{"formula": "the aqueous cleavage of the Si-N bond of Si(NH2)3-NHSiH3 (a cluster model of silicon nitride) by water (helped by NH4⁺)", "case": "3 further explicit waters, etchant at 1 mol/L, associative path", "xc": "ωB97M-V/C-PCM//B3LYP-D4", "remark": "this method missed its lab check; the change with temperature is unreliable; probably overstates the barrier, as another protonated group would leave first; ωB97M-V's Si-N barriers are far below those from measured etch rates", "log10 of the Eyring rate per bond in s⁻¹ (80 °C, 1 mol/L of etchant)": 4.2}
{"formula": "oxidative reaction of the HO2⁻ ion with the Ge–Ge linkage of GeH2F–GeH3 (a molecular model of germanium) in aqueous medium", "case": "3 further explicit waters, etchant at 1 mol/L, multistep oxidation", "xc": "LC-ωPBE-D3(BJ)/SMD//B3LYP-D4", "remark": "this method missed its lab check; the change with temperature is unreliable; ωB97M-V's barriers for Ge and SiGe are far above those from measured etch rates", "log10 of the Eyring rate per bond in s⁻¹ (80 °C, 1 mol/L of etchant)": -4.5}
{"formula": "hydrolytic cleavage of the Si–H bond in SiH2(SiH3)-H (a cluster representing silicon) in liquid water", "case": "3 further explicit waters, in pure water, direct path with no adduct", "xc": "DLPNO-CCSD(T)/CBS//B3LYP-D4 plus ωB97M-V/SMD solvation", "remark": "this method missed its lab check; the change with temperature is unreliable", "log10 of the Eyring rate per bond in s⁻¹ (80 °C, in pure water)": -10.1, "log10 of the Eyring rate per bond in s⁻¹ (160 °C, in pure water)": -7.4}
{"formula": "the aqueous oxidation of the Ge-Ge bond of GeHF2-GeH3 (a cluster model of germanium) by peracetic acid", "case": "3 further explicit waters, etchant at 1 mol/L, multistep oxidation", "xc": "LC-ωPBE-D3(BJ)/SMD//B3LYP-D4", "remark": "this method missed its lab check; the change with temperature is unreliable; ωB97M-V's barriers for Ge and SiGe are far above those from measured etch rates", "log10 of the Eyring rate per bond in s⁻¹ (80 °C, 1 mol/L of etchant)": -9.1}
{"formula": "the aqueous cleavage of the Si-Si bond of SiH(SiH3)2-SiH3 (a cluster model of silicon) by water (helped by H3PO4)", "case": "3 further explicit waters, etchant at 1 mol/L, associative path", "xc": "r²SCAN-D4/SMD//B3LYP-D4", "remark": "this method missed its lab check; the change with temperature is unreliable", "log10 of the Eyring rate per bond in s⁻¹ (80 °C, 1 mol/L of etchant)": -12.3, "log10 of the Eyring rate per bond in s⁻¹ (160 °C, 1 mol/L of etchant)": -9.5}
{"formula": "the aqueous cleavage of the Si-Si bond of SiH(SiH3)2-SiH3 (a cluster model of silicon) by water (helped by F⁻)", "case": "3 further explicit waters, etchant at 1 mol/L, associative path", "xc": "DLPNO-CCSD(T)/CBS//B3LYP-D4 plus ωB97M-V/SMD solvation", "remark": "this method missed its lab check; the change with temperature is unreliable", "log10 of the Eyring rate per bond in s⁻¹ (80 °C, 1 mol/L of etchant)": -8.5}
{"formula": "aqueous-phase Si–C bond cleavage by H2O in Si(CH2SiH3)2F-CH2SiH3 (SiC or SiCO cluster model)", "case": "3 further explicit waters, in pure water, associative path", "xc": "PBE0-D3(BJ)/SMD//B3LYP-D4", "remark": "this method missed its lab check; the change with temperature is unreliable", "log10 of the Eyring rate per bond in s⁻¹ (80 °C, in pure water)": -14.8, "log10 of the Eyring rate per bond in s⁻¹ (160 °C, in pure water)": -11.2}
{"formula": "aqueous-phase Si–C bond cleavage by H2O in Si(CH2SiH3)(OH)2-CH2SiH3 (SiC or SiCO cluster model)", "case": "3 further explicit waters, in pure water, direct path with no adduct", "xc": "DLPNO-CCSD(T)/CBS//B3LYP-D4 plus ωB97M-V/SMD solvation", "remark": "this method missed its lab check; the change with temperature is unreliable", "log10 of the Eyring rate per bond in s⁻¹ (80 °C, in pure water)": -18.1, "log10 of the Eyring rate per bond in s⁻¹ (160 °C, in pure water)": -14.1}
{"formula": "the aqueous cleavage of the Si-N bond of Si(OH)-NH at a corner of the cage Si4(NH)6, whose other corners bear H (a cluster model of silicon nitride) by water", "case": "3 further explicit waters, in pure water, direct path with no adduct", "xc": "r²SCAN-D4/SMD//B3LYP-D4", "remark": "this method missed its lab check; the change with temperature is unreliable; ωB97M-V's Si-N barriers are far below those from measured etch rates", "log10 of the Eyring rate per bond in s⁻¹ (80 °C, in pure water)": 4.6, "log10 of the Eyring rate per bond in s⁻¹ (160 °C, in pure water)": 4.5}
{"formula": "the aqueous cleavage of the Si-O bond of SiF3-OSiH3 (a cluster model of SiO2) by water (helped by H2PO4⁻)", "case": "3 further explicit waters, etchant at 1 mol/L, associative path", "xc": "LC-ωPBE-D3(BJ)/SMD//B3LYP-D4", "remark": "this method missed its lab check; the change with temperature is unreliable", "log10 of the Eyring rate per bond in s⁻¹ (80 °C, 1 mol/L of etchant)": 4.8, "log10 of the Eyring rate per bond in s⁻¹ (160 °C, 1 mol/L of etchant)": 5.8}
{"formula": "the aqueous cleavage of the Ge-O bond of GeF3-OGe(OH)3 (a cluster model of GeO2) by F⁻", "case": "3 further explicit waters, etchant at 1 mol/L, associative path", "xc": "ωB97M-V/C-PCM//B3LYP-D4", "remark": "this method missed its lab check; the change with temperature is unreliable", "log10 of the Eyring rate per bond in s⁻¹ (80 °C, 1 mol/L of etchant)": 6.6}
{"formula": "Si(NHSiH3)(NH2)2-NHSiH3 + H3O⁺ acid hydrolysis reaction in water (Si–N cleavage, silicon nitride cluster model)", "case": "3 further explicit waters, etchant at 1 mol/L, associative path", "xc": "ωB97M-V/C-PCM//B3LYP-D4", "remark": "this method missed its lab check; the change with temperature is unreliable; probably overstates the barrier, as another protonated group would leave first; ωB97M-V's Si-N barriers are far below those from measured etch rates", "log10 of the Eyring rate per bond in s⁻¹ (80 °C, 1 mol/L of etchant)": 2.8, "log10 of the Eyring rate per bond in s⁻¹ (160 °C, 1 mol/L of etchant)": 4.4}
{"formula": "Si–C bond hydrolysis of the low-k SiCOH model cluster Si(CH3)2(OH)-CH3 in liquid water", "case": "3 further explicit waters, in pure water, dissociative path", "xc": "LC-ωPBE-D3(BJ)/SMD//B3LYP-D4", "remark": "this method missed its lab check; the change with temperature is unreliable", "log10 of the Eyring rate per bond in s⁻¹ (80 °C, in pure water)": -18.7, "log10 of the Eyring rate per bond in s⁻¹ (160 °C, in pure water)": -14.5}
{"formula": "the aqueous oxidation of the Si-Ge bond of Si(GeH3)3-GeH3 (a cluster model of SiGe) by peracetic acid", "case": "3 further explicit waters, etchant at 1 mol/L, one-step oxidation", "xc": "LC-ωPBE-D3(BJ)/SMD//B3LYP-D4", "remark": "this method missed its lab check; the change with temperature is unreliable; ωB97M-V's barriers for Ge and SiGe are far above those from measured etch rates", "log10 of the Eyring rate per bond in s⁻¹ (80 °C, 1 mol/L of etchant)": -11.2}
{"formula": "Si-H bond cleavage in Si(OSiH3)3-H (cluster model of Si native oxide) by aqueous OH⁻", "case": "3 further explicit waters, etchant at 1 mol/L, associative path", "xc": "LC-ωPBE-D3(BJ)/SMD//B3LYP-D4", "remark": "this method missed its lab check; the change with temperature is unreliable", "log10 of the Eyring rate per bond in s⁻¹ (80 °C, 1 mol/L of etchant)": 3.6}
{"formula": "the aqueous cleavage of the Ge-O bond of GeH2(SiH3)-OH (a cluster model of SiGe) by H2O2 (keeping its O-O bond)", "case": "3 further explicit waters, etchant at 1 mol/L, associative path", "xc": "r²SCAN-D4/SMD//B3LYP-D4", "remark": "this method missed its lab check; the change with temperature is unreliable", "log10 of the Eyring rate per bond in s⁻¹ (80 °C, 1 mol/L of etchant)": 0.7}